HSE06 ΔSCF on r²SCAN+rVV10 geometries predicts that an N atom (in NH4, which has no bond to the surface; bonded to 4 H; donating 3 H bonds to O) of reacted NH3 (turned into NH4 (with H from the slab, with no bond to the surface)) on hydroxylated anatase TiO2(001), with 4.7 terminal OH per nm² (coverage 0.78 per nm²) (remark: the real surface's full reconstruction is left out; other products may be lower) has a N 1s BE (vs. E_vac of the adsorbate-free surface, one-point calibration to experiment) of 407.56 eV.
HSE06 ΔSCF on r²SCAN+rVV10 geometries gives an N atom (bonded to 2 C and Si; one of 2 alike) of intact adsorbed SiH(NMe2)3 on amorphous Al2O3 bearing 7.2 OH groups per square nanometer (coverage 0.90 per nm²) (remark: its lab check passed, but had no case like this; one small patch, and a learned potential made the glass; the surface is metastable, as it has a lower form) a N 1s BE (vs. E_vac of the adsorbate-free surface, one-point calibration to experiment) of 404.47 eV.